{"compound": "RhTeS2", "space_group": "No. 166", "system": "(11-20) slab, 7.1 Å thick film", "method": "r2SCAN+D3(BJ)-ATM+SOC", "work function [eV]": 5.10}
{"compound": "zirconium telluride Zr3Te", "space_group": "No. 123", "system": "(110) slab, 7.8 Å thick film", "method": "r2SCAN+D3(BJ)-ATM", "work function [eV]": 3.72}
{"compound": "La3Bi7", "space_group": "Cmmm", "system": "(100) surface, 9.7 Å film", "method": "HISS", "work function [eV]": 4.16}
{"compound": "RhBi4 intermetallic", "space_group": "No. 125", "system": "(110) slab, 13.3 Å thick film", "method": "HSE12s", "work function [eV]": 4.04}
{"compound": "titanium vanadium silicide Ti2V3Si4", "space_group": "No. 14", "system": "(010) slab, 9.6 Å thick film", "method": "HSE06", "work function [eV]": 3.73}
{"compound": "Ti2W", "space_group": "I4/mmm", "system": "(110) surface, 6.8 Å film", "method": "r2SCAN", "work function [eV]": 4.65}
{"compound": "BaNiSn2 intermetallic", "space_group": "No. 166", "system": "(11-20) slab, 6.5 Å thick film", "method": "r2SCAN", "work function [eV]": 3.29}
{"compound": "WIr2Ga intermetallic", "space_group": "No. 123", "system": "(110) slab, 4.0 Å thick film", "method": "HSE06", "work function [eV]": 4.87}
{"compound": "MgRh2 intermetallic", "system": "thin (10-10)-oriented layer, ca. 13 Å thick, outermost magnesium exchanged for cadmium", "method": "r2SCAN", "work function [eV]": 4.39}
{"compound": "gold silicide Au4Si", "system": "thin (110)-oriented layer, ca. 8 Å thick", "method": "HISS+SOC", "remark": "doubtful: this k-mesh is coarse for a metal", "work function [eV]": 4.45}
{"compound": "zirconium indium carbide Zr6InC", "space_group": "No. 148", "system": "(11-20) slab, 4.3 Å thick film", "method": "HSE06", "work function [eV]": 3.39}
{"compound": "NbPd8 intermetallic", "system": "thin (100)-oriented layer, parent-cubic {110} orientation, thickness of about 8 Å, with replacement of the outermost palladium by platinum", "method": "r2SCAN", "work function [eV]": 5.42}